First-principles data

When a Si dangling bond (backed by two Si and one Ge) with added H near the interface of SiO2 on Si0.5Ge0.5(001) strained to Si (Si0.5Ge0.5 side of interface 2, d = 0.8 Å) is calculated with r²SCAN (remark: one site in one model; shallow levels aren't counted; a lower structure may be missing), the stable charge state for EF from EV to EC in Si0.5Ge0.5 is 0.00 e.